First-principles data

cyclo[CCCH2CH2CCH(O)CH2CH2]* → cyclo[CCCH2CH2CH(O)CCH2CH]* + H* on Ir(100)
functional: rev-vdW-DF2
C-H distance in the transition state (breaking bond): 1.49 Å
magnitude of the transition state's imaginary frequency (rigid slab): 829 cm-1
net Bader charge on the adsorbate in the transition state: -0.88 e
zero-point correction to the forward barrier: -0.17 eV